Simulation summary

[r²SCAN+rVV10] silicon (100) surface in the 2×1 reconstruction with one hydrogen atom at each end of every dimer, etch step (*Si)2(*SiH)SiF + HF(g) → (*Si)(*SiH)SiF2 + *SiH (HF breaking the Si-Si back bond; doped with P; P in place of a subsurface Si, two bonds from the site), lateral cell size: 1.18 nm² (remark: a state is metallic, and so sensitive to the k-mesh): Si-F distance at the transition state (a bond that the reaction forms) = 2.00 Å, Si-H distance at the transition state (a bond that the reaction forms) = 1.71 Å, scissile F–H bond length in the transition structure = 1.28 Å, TS bond distance of the Si–Si bond cleaved in the reaction = 2.63 Å, lower bound for the imaginary wavenumber at the transition state = 887 cm^-1